When a neutral silver vacancy (V(Ag)) (site 4 of 4) in CuAg7 (space group P-1) (supercell size: 24 atoms, chemical potential limit: Cu-rich) is calculated with PET-OMat-S (machine-learned potential), the defect formation energy is 0.78 eV.

When a neutral As-on-P antisite (site 2 of 2) in In3PAsSb (space group Pmm2) (24-atom cell, from the pure elements) is calculated with DFT-PBEsol, the defect formation energy is -0.04 eV.

We ran MS1 on a neutral cadmium vacancy (V(Cd)) in Cd2Mg2CsAs3 (space group P4mm) (32 atoms per supercell, pure elements as reference) (remark: doubtful: it includes the strain energy of another functional's geometry) and found that its defect formation energy is 1.71 eV.

We ran DFT (LDA) on a neutral As interstitial in BaSbAsO6 (space group P312) (27-atom cell, from the pure elements) (remark: doubtful: it includes the strain energy of another functional's geometry) and found that its defect formation energy is 2.97 eV.

We ran DFT-HSE06 on neutral scandium on the lead site (Sc(Pb)) in BiPb2ScO6 (space group P2_1/c) (40 atoms per supercell, pure elements as reference) (remark: doubtful: it includes the strain energy of another functional's geometry) and found that its defect formation energy is -4.68 eV.

We ran SevenNet-0+D3(BJ) (machine-learned potential) on a neutral oxygen vacancy (V(O)) (site 8 of 10) in CuLi6B4O10 (space group P1) (42 atoms per supercell, pure elements as reference) and found that its defect formation energy is 5.55 eV.

When a neutral native arsenic interstitial (As(i)) in Y4AsSe3 (space group Pm-3m) (32 atoms per supercell, pure elements as reference) is calculated with DFT-r2SCAN, the defect formation energy is 2.59 eV.

When a neutral krypton interstitial (Kr(i)) in CuAg2PTe4 (space group I-4) (32 atoms per supercell, pure elements as reference) is calculated with r2SCAN+rVV10 (remark: doubtful: it includes the strain energy of another functional's geometry), the defect formation energy is 1.81 eV.